First-principles data

| formula | symmetry | system | theory | D(E) averaged from about 0.2 eV below to about 0.2 eV above E_F [states/eV per atom] | ⟨v_F⟩ [10⁵ m/s] | spin polarization near the Fermi level [%] | highest spin moment of any atom [μB] | intraband plasma frequency ω_p (isotropic average) [eV] | direction-averaged ρλ [10⁻¹⁶ Ω m²] |
|---|---|---|---|---|---|---|---|---|---|
| orthorhombic NiPtCo2 | #65 | on the lattice of Co2PtPd | DFT-PBE | 1.321 | 2.748 | -75.23 | 1.875 | 5.964 | 6.801 |